{"compound": "IrRhCuSi", "space_group": "F-43m", "system": "neutral Cu vacancy, 32-atom cell, from the pure elements", "method": "SCAN+rVV10", "remark": "doubtful: it includes the strain energy of another functional's geometry", "E_form [eV]": 0.20}
{"compound": "Sn3PtS8", "space_group": "R-3m, No. 166", "system": "neutral antisite S on the Sn sublattice, pure-element reservoirs, 24-atom supercell", "method": "r²SCAN+rVV10", "remark": "doubtful: it includes the strain energy of another functional's geometry", "E_form [eV]": 3.37}
{"compound": "MgAgF4", "space_group": "P21/c, No. 14", "system": "neutral missing Ag atom, pure-element reservoirs, 24-atom supercell", "method": "r²SCAN-L", "remark": "doubtful: it includes the strain energy of another functional's geometry", "E_form [eV]": 3.24}
{"compound": "In2GaSe3", "space_group": "C2/m, No. 12", "system": "neutral missing In atom (next to 1 In and 3 Se), pure-element reservoirs, 36-atom supercell", "method": "rVV10", "E_form [eV]": 2.75}
{"compound": "ordered In0.25Al0.75P0.5As0.5", "space_group": "Amm2, No. 38", "system": "neutral missing As atom (next to 4 Al), pure-element reservoirs, 32-atom supercell", "method": "GGA-PBEsol", "E_form [eV]": 4.12}
{"compound": "HfWTi2O8", "space_group": "C2, No. 5", "system": "neutral Hf interstitial, pure-element reservoirs, 36-atom supercell", "method": "HSE06 hybrid DFT", "remark": "doubtful: it includes the strain energy of another functional's geometry", "E_form [eV]": -0.54}
{"compound": "Cd3B2O6", "space_group": "P-1, No. 2", "system": "neutral Cd interstitial, pure-element reservoirs, 44-atom supercell", "method": "optPBE-vdW", "remark": "doubtful: it includes the strain energy of another functional's geometry", "E_form [eV]": 2.88}
{"compound": "CrGa4", "space_group": "Im-3m, No. 229", "system": "neutral missing Cr atom, 25-atom cell, Ga-rich growth conditions", "method": "HSE06 hybrid DFT", "remark": "doubtful: it includes the strain energy of another functional's geometry", "E_form [eV]": 3.08}
{"compound": "MgO8Cl2", "space_group": "P21/c, No. 14", "system": "neutral missing O atom (site 4 of 4), pure-element reservoirs, 44-atom supercell", "method": "SCAN", "remark": "doubtful: it includes the strain energy of another functional's geometry", "E_form [eV]": 0.88}
{"compound": "ScZrSi", "space_group": "P4/nmm, No. 129", "system": "neutral missing Si atom, pure-element reservoirs, 24-atom supercell", "method": "vdW-DF-cx", "remark": "doubtful: it includes the strain energy of another functional's geometry", "E_form [eV]": 3.33}
{"compound": "delafossite PdCoO2", "system": "neutral C in an interstitial position, pure-element reservoirs, 28-atom supercell", "method": "r2SCAN meta-GGA", "E_form [eV]": 3.75}
{"compound": "Y2SSe2", "space_group": "Cmcm", "system": "neutral Y vacancy (6-fold site), 30-atom cell, from the pure elements", "method": "r²SCAN+D3(BJ)", "remark": "doubtful: the cell, or its vacuum, may be too small for this result", "E_form [eV]": 7.81}
{"compound": "Al5Ge", "space_group": "Cmmm, No. 65", "system": "neutral antisite Al on the Ge sublattice, 36-atom cell, Ge-rich growth conditions", "method": "PET-OMAD-S (machine-learned potential)", "E_form [eV]": -0.34}
{"compound": "SrAg2SnS3Se", "space_group": "P1, No. 1", "system": "neutral missing Ag atom (site 1 of 2), pure-element reservoirs, 32-atom supercell", "method": "SevenNet-l3i5 (machine-learned potential)", "E_form [eV]": 0.15}
{"compound": "NbMoN", "space_group": "P3m1, No. 156", "system": "neutral missing Nb atom, pure-element reservoirs, 27-atom supercell", "method": "PET-OMAD-S (machine-learned potential)", "E_form [eV]": 2.10}
{"compound": "NbRu3Ni2Al4", "space_group": "Amm2", "system": "neutral Al vacancy (next to 6 Al, 2 Ni and 6 Ru), 40-atom cell, from the pure elements", "method": "r2SCAN meta-GGA", "E_form [eV]": 3.42}
{"compound": "ordered GaP0.75As0.25", "space_group": "Pm, No. 6", "system": "neutral missing P atom (site 4 of 6), pure-element reservoirs, 32-atom supercell", "method": "SevenNet-l3i5 (machine-learned potential)", "E_form [eV]": 2.69}
{"compound": "Hf3Zr3CN3", "space_group": "P1, No. 1", "system": "neutral antisite Hf on the Zr sublattice (next to 2 C and 4 N), pure-element reservoirs, 30-atom supercell", "method": "GGA-PBEsol", "E_form [eV]": 0.08}
{"compound": "ZrTaIr6", "space_group": "P4/mmm, No. 123", "system": "neutral antisite Zr on the Ir sublattice (site 1 of 2), pure-element reservoirs, 32-atom supercell", "method": "r2SCAN meta-GGA", "E_form [eV]": 1.05}
{"compound": "FeCoP4", "space_group": "P2/m, No. 10", "system": "neutral missing P atom (next to 1 Co, 2 Fe and 1 P), pure-element reservoirs, 24-atom supercell", "method": "GGA-PBEsol", "E_form [eV]": 3.27}
{"compound": "ordered GaP0.8Sb0.2", "space_group": "Cm, No. 8", "system": "neutral Ga interstitial, pure-element reservoirs, 30-atom supercell", "method": "LAK", "remark": "doubtful: it includes the strain energy of another functional's geometry", "E_form [eV]": 4.42}
{"compound": "ordered Hg0.5Zn0.5Se0.75Te0.25", "space_group": "P-4m2, No. 115", "system": "neutral H in an interstitial position, pure-element reservoirs, 32-atom supercell", "method": "GGA-PBEsol", "E_form [eV]": 1.27}
{"compound": "Ba2La2NiTe2O12", "space_group": "R-3, No. 148", "system": "neutral missing La atom, pure-element reservoirs, 38-atom supercell", "method": "r2SCAN meta-GGA", "E_form [eV]": 14.07}
{"compound": "ZrCu4Al8", "space_group": "Immm, No. 71", "system": "neutral missing Al atom (site 3 of 4), pure-element reservoirs, 26-atom supercell", "method": "PET-MAD-S 1.6 (machine-learned potential)", "E_form [eV]": 0.67}
{"compound": "In3Ga3S8", "space_group": "Imm2", "system": "neutral In vacancy (4-fold site), 28-atom cell, from the pure elements", "method": "HSE06 hybrid DFT", "remark": "doubtful: it includes the strain energy of another functional's geometry", "E_form [eV]": -1.09}
{"compound": "ZnMnAsO", "space_group": "P4mm, No. 99", "system": "neutral missing O atom, pure-element reservoirs, 32-atom supercell", "method": "r2SCAN meta-GGA", "E_form [eV]": 3.55}
{"compound": "In6GaP5As2", "space_group": "Cm, No. 8", "system": "neutral missing In atom (site 3 of 6), pure-element reservoirs, 42-atom supercell", "method": "GGA-PBEsol", "remark": "doubtful", "E_form [eV]": 2.76}
{"compound": "Sn2BiSb3Te8", "space_group": "Cm, No. 8", "system": "neutral missing Te atom (site 5 of 8), pure-element reservoirs, 42-atom supercell", "method": "LAK", "remark": "doubtful: it includes the strain energy of another functional's geometry", "E_form [eV]": 1.06}
{"compound": "Sn5Ge2Si5", "space_group": "P1, No. 1", "system": "neutral antisite Ge on the Sn sublattice (site 2 of 5), pure-element reservoirs, 24-atom supercell", "method": "PET-OMAD-S (machine-learned potential)", "E_form [eV]": -0.08}
{"compound": "Mo3VS5Se3", "space_group": "Pm, No. 6", "system": "neutral missing Mo atom (site 1 of 3), pure-element reservoirs, 24-atom supercell", "method": "DFT-LDA", "remark": "doubtful: it includes the strain energy of another functional's geometry", "E_form [eV]": 5.59}
{"compound": "Ca8As5S", "space_group": "I-4, No. 82", "system": "neutral missing As atom (site 2 of 2), pure-element reservoirs, 28-atom supercell", "method": "r2SCAN meta-GGA", "E_form [eV]": 1.78}
{"compound": "Si5C", "space_group": "P2/m, No. 10", "system": "neutral missing Si atom (site 1 of 5), 24-atom cell, Si-rich growth conditions", "method": "r2SCAN meta-GGA", "E_form [eV]": 1.52}